DFT results

According to HLE16, SrYAuSeTe2 (Cmcm) has a harmonic average of the effective mass of holes over crystal directions of 0.488 m_0.
According to r2SCAN, LuSbS4 (C2/c) has a volume of 22 A^3/atom.